Calculated properties

Crystal; Space group; System; Functional; Remark; Result; lab value
Ba5Mg6; P-6m2; -; GGA-PBEsol; -; "elastic constant C33 37.63 GPa; elastic constant C44 5.46 GPa; Poisson's ratio (Hill average) 0.292; longitudinal speed of sound in a polycrystal 2.977 km/s; transverse speed of sound in a polycrystal 1.612 km/s; elastic Debye temperature 159.1 K"; -
2H-gallium monoarsenide; -; strained +5.4% in shear between [0001] and [1-100]; r²SCAN+D4; -; computed band gap 0.9 eV; unstrained GaAs (ZnS type, F-43m): band gap = 1.35 eV (298 K)
Ag2TeCl6; R-3; R-3 order with 33% unlike pairs; LDA; doubtful: it includes the strain energy of another functional's geometry; energy relative to the R-3 order with 67% unlike pairs 25.71 meV/atom; -
KRb2Ag3O6; C2/m; C2/m-type order, 67% pairs of dissimilar atoms; MACE-MPA-0 (machine-learned potential); -; "transverse speed of sound in a polycrystal 1.824 km/s; elastic Debye temperature 232.2 K"; -